With HSE06 ΔSCF on r2SCAN geometries, we obtain for an O atom (neighbours Ga at 1.87 Å (which has 5 O), Zn at 1.91 Å (4 O), In at 2.10 Å (5 O); 2.56 Å from the defect) at interstitial H (charge -1; as H on metal; nearest metals Zn at 1.6 Å, In at 2.0 Å, Zn at 2.5 Å, Zn at 2.5 Å and Ga at 3.0 Å) in amorphous-phase InGaZnO$_4$ (remark: not checked against measurements; a learned potential made the glass; usually not the lowest form at this charge; without the cell's charged background, about 0.2 eV higher per unit of positive charge) an O 1s BE shift vs. mean O BE of the defect-free film of -0.46 eV.